formula & space group & system & theory & remark & work function [eV] \\
\hline
CrFe2Pd8 & C2/m & (100) face, 13.2 Å film & r2SCAN meta-GGA & not the ground state & 4.38 \\
LaHfAu2Ga2 & P-6m2 & (11-20) face, 4.4 Å film & HSE06 hybrid DFT & - & 4.09 \\
SrPdNiZn & R3m & (11-20) face, 4.3 Å film & r2SCAN meta-GGA & - & 3.74 \\
Sr2ZnPAs & - & (100) film, about 14 Å thick (on the ordered crystal's own axes), with Sb for the outermost P & HSE06 hybrid DFT & doubtful: this k-mesh is coarse for a metal & 3.29 \\